compound & symmetry & system & functional & remark & energy of substitution [eV] \\
\hline
monoclinic Mo2SeTe3 & No. 10 & substitutional iodine impurity at the selenium site, 1 in 4 & LDA & doubtful: it includes the strain energy of another functional's geometry & 0.66 \\
monoclinic Pb5CdS6 & No. 12 & substitutional indium impurity at the lead site (site 3 of 3), 1 in 15 & BEEF-vdW & doubtful & 0.56 \\
orthorhombic YWN2 & No. 62 & substitutional oxygen impurity at the nitrogen site (next to 3 W and 3 Y), 1 in 16 & r²SCAN & - & -1.81 \\
β-Li3TaO4 & C2/c & Re substituting for Ta, 1 in 4 & SevenNet-0 (machine-learned potential) & - & 5.50 \\
monoclinic PdCu5Zn6 & No. 12 & substitutional indium impurity at the zinc site (next to 6 Cu, 2 Pd and 4 Zn), 1 in 18 & PBEsol & - & 0.39 \\
hexagonal NbWCo6 & No. 187 & substitutional iron impurity at the cobalt site (site 1 of 2), 1 in 18 & r²SCAN & doubtful: it includes the strain energy of another functional's geometry & 0.50 \\
CaBi2SnO6 & R3 & Ga substituting for Sn, 1 in 4 & TM & doubtful: it includes the strain energy of another functional's geometry & 1.44 \\
alpha-TiAu & - & substitutional silver impurity at the gold site, 1 in 16 & PBEsol & - & 0.75 \\
monoclinic Hf2Ti2S5Se3 & No. 6 & substitutional tellurium impurity at the selenium site (site 1 of 3), 1 in 6 & rVV10 & - & 0.78 \\
half-Heusler TiPtGe & F-43m & Fe substituting for Ti, 1 in 8 & SevenNet-0 (machine-learned potential) & - & 2.98 \\
cubic LaPdSi & No. 198 & substitutional strontium impurity at the lanthanum site, 1 in 8 & PBEsol & - & 0.54 \\
Sr3SiO5 & P4/ncc & Ge substituting for O (4-fold site), 1 in 20 & vdW-DF-cx & doubtful: it includes the strain energy of another functional's geometry & 8.57 \\
tetragonal Sn2TiO4 & No. 135 & substitutional germanium impurity at the titanium site, 1 in 4 & SevenNet-l3i5+D3(BJ) (machine-learned potential) & - & 4.06 \\
tetragonal YbZn11 & No. 141 & substitutional gallium impurity at the zinc site (site 1 of 3), 1 in 22 & HSE06 & - & 0.19 \\
orthorhombic Sc2S2Se & No. 71 & substitutional yttrium impurity at the scandium site, 1 in 18 & PBEsol & - & -0.27 \\
cubic Ra2ScWO6 & No. 225 & substitutional niobium impurity at the tungsten site, 1 in 4 & r²SCAN & doubtful & -2.68 \\
HfTiO4 & Pnc2 & Pd substituting for Ti, 1 in 4 & SCAN+rVV10 & doubtful: it includes the strain energy of another functional's geometry & 8.92 \\
Ta2W3TiC6 & P4mm & N substituting for C (next to 4 Ta and 2 W), 1 in 24 & r²SCAN+SOC & - & -0.87 \\
hexagonal TiFe6Sn6 & No. 191 & substitutional indium impurity at the tin site (site 1 of 3), 1 in 18 & r²SCAN & not the ground state & 0.03 \\
orthorhombic SnSi5C6 & No. 25 & substitutional bismuth impurity at the tin site, 1 in 6 & HSE06 & doubtful: it includes the strain energy of another functional's geometry & 3.20 \\
orthorhombic Ni5CuGe2 & No. 55 & substitutional aluminum impurity at the germanium site, 1 in 8 & HSE06 & - & -0.87 \\
Li8N2Te & I41md & P substituting for N, 1 in 8 & r²SCAN+rVV10 & - & -0.28 \\
triclinic Cu2ZnSnSSe3 & No. 1 & substitutional indium impurity at the tin site, 1 in 4 & HSE06 & doubtful: it includes the strain energy of another functional's geometry & 0.06 \\
monoclinic MgSn5Te6 & No. 12 & substitutional gold impurity at the tin site (site 2 of 3), 1 in 15 & PET-MAD-S 1.6 (machine-learned potential) & - & 0.89 \\